TPSS predicts that Zn3SSe2 [P3m1] has an electron band mass of 0.13 m_0.
PET-OMat-S (machine-learned potential) gives Sc2HfNiCu2Al3 [Amm2] (biaxial ε_∥ = +2.4%, (001) plane) a V/N of 17 A^3/atom.